Simulation summary

DFT-r2SCAN predicts that Na$_{2}$Zn$_{2}$TeO$_{6}$ in C2/m, monoclinic has an electron density-of-states effective mass of 0.41 m0, a conduction band effective density of states N$_{c}$ at 300 K of 6.5e+18 cm⁻³, an energy difference between the first and second conduction bands of 3.62 eV, an effective hole mass of 3.6 m0, a hole DOS mass m$_{dh}$ of 6.5 m0 and an effective density of states at the valence band edge at 300 K of 4.2e+20 cm⁻³.